Calculated properties

| compound | space group | case | theory | remark | result |
|---|---|---|---|---|---|
| hafnium silicate | I4₁/amd, #141 | Nᵢ | hybrid DFT (HSE06) | this charge state isn't settled | shortest N–O separation, defect charge +3 1.25 Å; shortest N–O separation, defect charge 0 1.35 Å; shortest N–O separation, defect charge -1 1.49 Å; shortest N–Si separation, defect charge -3 1.81 Å |
| YAG (YAG) | - | N_O | DFT (r2SCAN) | - | shortest N–O separation, defect charge +3 1.26 Å; off-centre displacement of the N atom at charge +3 0.67 Å |